With r2SCAN meta-GGA, we obtain for orthorhombic CoMn3Sc2 (space group Cmcm) a formation energy of -0.2 eV per atom.

Calculations on Fe4OF7 (space group Cm) with r2SCAN+U shifted to the HSE06 gap yield a refractive index at 589 nm (along b) of 1.63, a refractive index at 589 nm (at 5° from a) of 1.68 and a refractive index at 589 nm (nearly perpendicular to the ab plane) of 1.89.